| compound | space group | case | lab value | theory | remark | result |
|---|---|---|---|---|---|---|
| K2Pb3C3O9F2 | P63/mmc | sheet, 1 layer | - | PBE+D3(BJ) | - | CBM depth below vacuum 1.87 eV |
| CaGeSi | R3m | (11-20) surface, 7.8 Å film | - | PBE | - | calculated E_g 0.00 eV |
| B2 SiRu | - | neutral Si antisite on the Ru site, 32-atom cell, Si-rich | - | PET-OMAD-S (machine-learned potential) | - | ΔE_f 1.94 eV |
| elemental bismuth-I | - | (0001) surface plane, 11.6 Å film | - | PBEsol+SOC | doubtful | average DOS within approximately ±0.2 eV of the Fermi level 0.195 states/eV per atom |
| tetragonal zirconium(IV) oxide | P4₂/nmc | - | band gap = 5.8 eV (tetragonal) | PBE0 | - | calculated largest spacing between adjacent energy levels near the Fermi level 6.536 eV; calculated occupied-unoccupied gap 6.536 eV |
| Cd2PCl | R3m | (11-20) surface, 4.3 Å film | - | r2SCAN | - | surface energy γ 0.22 J m⁻² |
| Sn2S3Se | Ima2 | As substituting for Se, 1 in 4 | - | PBE+D3 | doubtful | total magnetization of the cell 0.333 μ_B; maximum local spin moment 0.172 μ_B |
| hexagonal Nb₂CP | P6₃/mmc | Mo atom occupying a Nb lattice site, 1 in 16 | - | rev-vdW-DF2 | doubtful: it includes the strain energy of another functional's geometry | energy of substitution 1.29 eV |
| trigonal ordered Mg₀.₅Zn₀.₅O | P3m1 | Cu atom occupying a Zn lattice site (site 2 of 2), 1 in 8 | - | PET-OMat-S (machine-learned potential) | - | energy of substitution 2.52 eV |
| Ga2Al3As4Sb | R3m | (11-20) surface, 8.1 Å film | - | PBEsol | - | CBM depth below vacuum 4.22 eV |
| tetragonal YTiGe | P4/nmm | (100) surface plane, 6.0 Å film | - | r2SCAN | - | average DOS within approximately ±0.2 eV of the Fermi level 1.353 states/eV per atom |
| orthorhombic ordered W₀.₅Mo₀.₅Se₂ | Pmma | 2D sheet, 2 layers | - | r²SCAN+D3(BJ) | - | VBM depth below vacuum 5.25 eV |
| monoclinic BiInSb₂Te₆ | Cm | 2D sheet, 2 layers | - | LDA | doubtful | VBM depth below vacuum 5.21 eV |
| tetragonal Ga₂SbBi | I4̄2d | (110) surface plane, 8.9 Å film | - | PBE | - | mean nearest-neighbour distance 2.707 Å; height difference between the highest and lowest nuclei in the film 7.325 Å; shortest interatomic distance d_min 2.679 Å |
| monoclinic Mg₂Cd₂HgSSe₄ | Pm | - | - | PBEsol | - | atomic volume 26.8 Å^3/atom |
| rhombohedral LaY₂ScO₆ | R3 | neutral Y antisite on the La site, 40-atom cell, from the pure elements | - | PBE | - | ΔE_f -0.18 eV |
| MnP-type vanadium monoarsenide | - | - | - | MACE-MPA-0 (machine-learned potential) | - | atomic volume 15.2 Å^3/atom |
| monoclinic lithium chromite | C2/m | neutral Cr antisite on the Li site, 32-atom cell, from the pure elements | - | PBE | - | ΔE_f 4.25 eV |
| cubic Si₄GeC₃ | P4̄3m | - | - | PBEsol | doubtful | average DOS within approximately ±0.4 eV of the Fermi level 0.099 states/eV per atom |
| Co2Cu | P2/m | (001) surface, 18.5 Å film | - | PET-OMat-S (machine-learned potential) | - | surface energy γ 1.67 J m⁻² |
| Ca2SnHfO6 | P4mm | - | - | PBEsol | - | CBM effective mass 0.42 m_e |
| tetragonal Fe₃Ni₂ | I4/mmm | (110) surface plane, 7.1 Å film | - | PBEsol | - | net spin moment 1.92 μ_B/atom |
| wurtzite magnesium monoxide | - | (101̄0) surface plane, 8.6 Å film | MgO (Fm-3m): ionisation energy = 9.1 eV (UPS) | r2SCAN | - | VBM depth below vacuum 5.66 eV |
| FePtGa2 | P4/mmm | - | - | SevenNet-0 (machine-learned potential) | - | formation energy per atom -0.37 eV atom⁻¹ |
| orthorhombic MgSiN2 | Pna21 | (100) surface, 7.9 Å film | - | AM05 | - | VBM depth below vacuum 4.58 eV |
| SnPb₃S₂Se₂ | - | 2D sheet | - | HSE06 | doubtful | CBM depth below vacuum 2.61 eV |
| rhombohedral ordered AlP₀.₅As₀.₅ | R3m | (112̄0) surface plane, 11.9 Å film | - | TPSS | doubtful: it includes the strain energy of another functional's geometry | surface energy γ 0.81 J m⁻² |
| monoclinic Na₂LiN₃C₃O₃ | Cm | P atom occupying a N lattice site (site 1 of 2), 1 in 9 | - | HSE06@PBE | - | calculated largest spacing between adjacent energy levels near the Fermi level 4.766 eV; calculated occupied-unoccupied gap 4.766 eV |
| rhombohedral ordered Sr₀.₇₅Ca₀.₂₅Si₂ | R32 | neutral interstitial Si, 24-atom cell, from the pure elements | - | SCAN | doubtful: it includes the strain energy of another functional's geometry | ΔE_f 2.47 eV |
| CdSnPAs | R3m | (11-20) surface, 4.2 Å film | - | PBEsol | - | surface energy γ 0.38 J m⁻² |
| triclinic In₂Al₃SbAs₄ | P1 | - | - | r²SCAN+rVV10 | - | calculated largest spacing between adjacent energy levels near the Fermi level 0.505 eV; calculated occupied-unoccupied gap 0.505 eV |
| Mg4AlSb | R-3m | - | - | PET-MAD-S 1.6 (machine-learned potential) | - | lowest Γ-point phonon frequency excluding acoustic modes (imaginary reported as negative) 78.48 cm-1 |